Simulation summary

compound & symmetry & case & measured & theory & result \\
\hline
Zr$_5$Ni$_3$ & P4/mmm & using the Ti$_5$Ni$_3$ cell parameters & - & PET-OMat-S (machine-learned potential) & lowest optical phonon at the zone centre (negative if imaginary) 72.52 cm⁻¹ \\
BeZnSnSiP$_4$ & I$\bar{4}$ & - & - & HISS & calculated smallest direct gap 2.307 eV \\
MgHfSiO$_5$ & C2/c & - & - & DFT-r2SCAN & energy of formation -3.26 eV per atom \\
PtSe$_2$ (platinum diselenide) & Fd$\bar{3}$m & using the PtS$_2$ cell parameters & PtSe2 (1T, P-3m1): band gap 0.62 eV (film, bilayer, scanning tunneling spectroscopy) & HSE12 & calculated band gap 0.94 eV \\